Formula, Symmetry, Case, Method, Remark, Result
CH₂CCH surface species on tetragonal MoSi₂(110) with Mo and Si in the outermost layer, -, -, optB88-vdW//rev-vdW-DF2, the same calculation in rev-vdW-DF2 missed its lab check, ΔE_form (ref. CH₄(g) and H₂(g)) 2.67 eV
"Rh growth on Rh(100) by thermal ALD with successive exposures to Rh(hexafluoroacetylacetonate)(CO)₂, O₃ and H₂", -, "doses: 10 Pa for 2 s then 100 Pa for 10 s then 100 Pa for 10 s, with 5 s purges, hfac: hexafluoroacetylacetonate", a mean-field microkinetic model on rev-vdW-DF2 (worse than guessing on published processes), "this model missed its lab check; the model has no sink for the precursor's carbon, so any that stays limits growth; no sign that the precursor is stable; saturation is unsure, as dense layers rebuild the surface; the precursor may go on decomposing, so the real window may end far lower; the film may be impure", T_max of the ALD window (temperature scan from 50 to 400 °C) 400 °C
gas-phase dissociative ionization e⁻ + TiCl3(hfac) → TiCl2(hfac) + Cl⁺ + 2 e⁻, -, hfac: hexafluoroacetylacetonato, B2GP-PLYP-D3(BJ)//ωB97X-D3(BJ), not checked against measurements, reaction threshold energy from thermochemistry at 0 K 16.16 eV
solid Mg(C5Me5)(C2H12B2N)(thf) (C2H12B2N has SMILES [BH3-][N+]([BH3-])(C)C), -, "molecular crystal, space group P21/c, Z = 4 in the primitive cell", rev-vdW-DF2, "this method missed its lab check on differences between like compounds; probably too high, as the crystal has no thermal expansion or disorder", entropy of sublimation at 298 K and 1 bar 246 J/(mol K)
a-InGaZnO₄ terminated by OH at an areal density of 6.9 nm⁻², -, "band of the O-H stretch of OH bonded to two Zn (mixed with the O-H stretch of OH bonded to Ga and In; one mode per cell) at the reacting site after the step O-H* + O-SiH3* → (O)2SiH2* + H2 (earlier: SiH3(NiPr2) binds at O-H and loses NiPr2 as HNiPr2), in-plane cell area of 1.2 nm²", DFT (PBEsol), "one small patch, and a learned potential made the glass; the product may have lower forms", mean internuclear distance r of the bonds taking part in the stretch 0.975 Å
a-In–Ga–Zn–O with cation ratio In:Ga:Zn = 3:1:1, -, "In atom (bonded to 6 O; 3.97 Å from the defect) at an O vacancy (charge 0; the missing O was bonded to 1 In and 2 Ga; nearest metals In at 1.5 Å, Ga at 1.6 Å, Ga at 2.4 Å, Zn at 2.7 Å and In at 3.4 Å)", r2SCAN meta-GGA, not checked against measurements; a learned potential made the glass; with the core hole its sign may differ, "In 1s binding energy shift without final-state effects, relative to the In average in the defect-free film -0.33 eV; change in the atom's initial-state In 1s binding energy on introducing the defect 0.11 eV"
aqueous cleavage of the Sn-O bond of Sn(CH3)(OH)2-OSn(OH)2CH3 (a cluster model of a tin-oxo resist) by Cl⁻, -, "microsolvated by 3 extra waters, 1 mol/L etchant, metal binds the entering ligand first", LC-ωPBE-D3(BJ)/SMD//B3LYP-D4, "this method missed its lab check; includes the metal's uptake of water; the metal may hold too few waters; forms with a further bridge, which can be much lower, were left out", "Gibbs free energy of association of the separated reactants into the reactant complex at 25 °C -6.2 kJ mol⁻¹; free energy of the Sn–Cl bond-forming transition state TS1 relative to the isolated reactants at 25 °C 2.3 kJ mol⁻¹; ΔG of TS2 vs. separated reactants (Sn–O cleavage, 25 °C) 2.5 kJ mol⁻¹; G_rel of the product complex (25 °C, reference: infinitely separated reactants) -10.9 kJ mol⁻¹"
intermediate 1 in the scission of the Ga-As bond of GaAs (cluster model Ga(OH)₂(H₂O)-AsH₂) by HF in an aqueous medium, -, "4 further explicit waters, etchant at 1 mol/L, a path on which the metal first binds the new group; at this point: with the bond whole and a new group other than water on the metal", ωB97M-V/SMD//B3LYP-D4, -, WBI of the Ga–As bond to the leaving group 0.99; intrinsic atomic orbital (IAO) charge on the Ga center 1.10 e; IAO partial charge of the leaving arsenic atom -0.11 e; Wiberg bond index of the newly formed Ga–F bond 0.52
alpha-Al2O3, R-3c, "Ca on Al's site next to F on O's site, charge +1, spin 1/2, about C1 symmetry", r2SCAN on HSE06 geometries, -, total net spin on aluminum atoms -0.01 electrons; total net spin on calcium atoms 0.01 electrons; total net spin on fluorine atoms 0.00 electrons; total net spin on oxygen atoms 1.00 electrons
a-In–Ga–Zn–O with cation ratio In:Ga:Zn = 1:3:2, -, "O atom (neighbours Ga at 1.83 Å (which has 4 O), Ga at 1.85 Å (4 O), Zn at 1.96 Å (4 O)), pristine structure from quench run 7, 1 eV line broadening, absolute energy scale set by the measured peak of ZnO", LAK with a full core hole on r2SCAN geometries, such values missed their lab check; a learned potential made the glass, oxygen K-edge photoabsorption onset (defined by σ reaching 0.25 Mb) 532.80 eV; center of mass of the O K-edge XAS spectrum between 528 and 548 eV 538.67 eV; location of the 1st of 2 maxima in the O K-edge absorption cross-section 535.2 eV; hν at the 2nd of 2 O K-edge absorption maxima 537.9 eV
a-In–Ga–Zn–O with cation ratio In:Ga:Zn = 4:1:1, -, "O atom (bonded to 4 In; 3.94 Å from the defect) at an O vacancy holding one H (charge +1; as H on metal; the missing O was bonded to 3 In; nearest metals In at 2.1 Å, In at 2.3 Å, In at 2.5 Å, In at 3.1 Å and In at 3.2 Å)", r2SCAN meta-GGA, "not checked against measurements; a learned potential made the glass; without the cell's charged background, about 0.2 eV higher per unit of positive charge; with the core hole its sign may differ", "O 1s binding energy shift without final-state effects, relative to the O average in the defect-free film -0.07 eV; change in the atom's initial-state O 1s binding energy on introducing the defect 0.08 eV"
cyclo[C(CH₂CH₃)(SiI)CHCHCHCH]* → cyclo[C(CH₂CH₃)(Si)CHCHCHCH]* + I* on Co/Si-terminated CoSi₂(110), -, -, RPBE//rev-vdW-DF2, not checked against measurements, "surface reaction energy ΔE, each adsorbate in its own cell -0.54 eV"
HCO adsorbed on Ir(211) precovered with 1.6 (MeCp) per nm², -, 1.82 nm² cell, optB88-vdW//rev-vdW-DF2, the same calculation in rev-vdW-DF2 missed its lab check on clean surfaces, "formation energy E_f with respect to gaseous CH₄, H₂O and H₂ 0.59 eV"
"interfacial Si in the Mo(110)/N-TaN(0001) coincidence interface (N-terminated TaN, WC structure type)", -, "solute coverage 1 atom per 1.05 nm², 15:14 coincidence cell, 0.4° rotation, TaN strained 1.4% and -0.7%", RPBE, "not checked against measurements; an idealized interface, with no sites tried inside the TaN", "minimum segregation energy over all sites, relative to a substitutional site in bulk Mo (negative if bound) -0.28 eV"
unpassivated (101̄0) face of wurtzite ZnO, -, "ordered monolayer of the phosphonic acid C11H25O4P (R-PO(OH)2 → RPO3H* + H*, R = 11-hydroxyundecyl, H* on a surface anion), 2.39 molecules/nm², 2 per cell", rev-vdW-DF2, "this kind of calculation missed its lab check; such changes were mostly too negative; protons moved, so the layer isn't quite the equation's product", "work function change upon coating (vacuum level shift, no band bending) 0.25 eV"
the aqueous oxidation of the Si-Ge bond of Si(GeH3)(OH)2-GeH3 (a cluster model of SiGe) by HO2⁻, -, "1 further explicit water, etchant at 1 mol/L, multistep oxidation", ωB97M-V/C-PCM//B3LYP-D4, this method missed its lab check; with so few waters the barrier may be far off; ωB97M-V's barriers for Ge and SiGe are far above those from measured etch rates, ΔG‡ at 25 °C (maximum rise in G from the reactants or any prior minimum) 20.9 kJ mol⁻¹; log10 of the reaction rate per bond in 1/s from the Eyring equation at 25 °C with 1 M etchant 9.1
"hydroxylated monoclinic HfO2(-111), with 2.3 terminal OH and 2.3 bridging OH per nm², then modified (OH replaced by F: 3.1 per nm²)", -, "recoil ejection of Hf from the surface, kick along the outward normal to the Hf atom, which has 6 Hf-O and 1 Hf-F bonds to the surface and lies 2.01 Å below the highest atom, 1.31 nm² cell at 0 K, one trajectory after a recoil of 24.01 eV", r2SCAN molecular dynamics, -, "polar emission angle of HfFO(OH) on clearing the surface 37 °; E_trans,∥(HfFO(OH)) on clearing the surface 0.98 eV; internal (rotational + vibrational) kinetic energy of the ejected HfFO(OH) as it comes clear 2.22 eV; kinetic energy of the substrate when the HfFO(OH) group clears the surface 3.95 eV; max atomic displacement (slab atoms, at the time of HfFO(OH) escape) 0.67 Å"
4H-SiC, -, "Cl–O complex (Cl_C–Oᵢ), 4H polytype, charge +3, on the C site with 4 Si at 1.88 to 1.90 Å, atom: Cl with 4 Si at 2.25 to 2.34 Å and 1 O at 2.55 Å, part of the defect", HSE06 ΔSCF on r2SCAN geometries, "such values missed their lab check, which had only other elements", Cl 2p binding energy minus that of chlorine substituting for carbon in charge state +3 -0.04 eV
"initially bare Cu(111), then modified (added H: 18.2 per nm²)", -, "recoil ejection of Cu from the surface, kick along the outward normal to the Cu atom, which has 9 Cu-Cu and 3 Cu-H bonds to the surface and lies 0.85 Å below the highest atom, 0.66 nm² cell at 0 K", r2SCAN molecular dynamics, "this method missed its lab check on differences between elements' cohesive energies; it probably has to squeeze past another atom; from the kinematics of one elastic head-on hit from behind, so not a sputtering threshold", kinematic minimum of the He ion energy for producing the threshold recoil 25.1 eV; kinematic minimum of the Ne ion energy for producing the threshold recoil 7.65 eV; kinematic minimum of the Ar ion energy for producing the threshold recoil 5.90 eV; kinematic minimum of the Kr ion energy for producing the threshold recoil 5.70 eV; kinematic minimum of the Xe ion energy for producing the threshold recoil 6.37 eV; knock-on threshold (incident electron energy) 142 keV
near-interfacial H_i defect in an a-HfO₂/a-Al₂O₃ stack, -, "within amorphous Al₂O₃, 1.9 Å off interface 1, attached to 1 O in charge state q = +1, to 2 Al in charge state q = -1", HSE06 hybrid DFT, one site in one model; not converged with the cell's size; this method missed its lab check; includes rebonding, configuration-coordinate difference ΔQ between the +1 and -1 charge states 18.2 amu^½ Å
HfZrO₄, No. 7, "Fe substitutional on Hf, M_tot = 4 μ_B at q = +2, M_tot = 5 μ_B at q = +1, metastable state at q = +2", HISS + one-dimensional multiphonon theory with HSE06 coupling, "the same atoms are lower as another defect; may be a broken-symmetry spin state; the spin is unsure; the host also self-traps holes; such values missed their lab check badly, and real capture can be far faster", σp(T = 300 K) for direct multiphonon capture of a hole at a defect of charge +1 1.9e-16 cm²
gaseous Ru(allyl)(cod), -, "name: (allyl)(1,5-cyclooctadiene)ruthenium", binary-encounter-Bethe (BEB) theory on G0W0 levels//ωB97X-D3(BJ), not checked against measurements, peak value of the total electron ionisation cross-section Q_ion 38.9 Å²; electron kinetic energy at the ionisation cross-section peak (E_peak) 70 eV
O-deficient site (V_O) with added Cl close to the a-HfO₂/a-SiO₂ interface, -, 5.5 angstroms inside the HfO₂ (amorphous) from interface 1, r2SCAN meta-GGA, one site in one model; a lower structure may be missing; not checked against measurements, "passivation reaction energy at the midgap Fermi level of amorphous HfO₂, chemical potential set by Cl₂ molecules (negative if exothermic) -2.29 eV; energy change on passivation from HCl, evolving 1/2 H₂, with the Fermi level at midgap of amorphous HfO₂ (exothermic < 0) -1.32 eV"
gaseous B(NMe3), -, name: (trimethylamine)boron, binary-encounter-Bethe (BEB) theory on G0W0 levels//ωB97X-D3(BJ), not checked against measurements, total cross section for ionization by electron impact at 50 eV 14.0 Å²; total cross section for ionization by electron impact at 70 eV 14.5 Å²; total cross section for ionization by electron impact at 100 eV 13.8 Å²; total cross section for ionization by electron impact at 200 eV 10.7 Å²; total cross section for ionization by electron impact at 500 eV 6.16 Å²; total cross section for ionization by electron impact at 1000 eV 3.71 Å²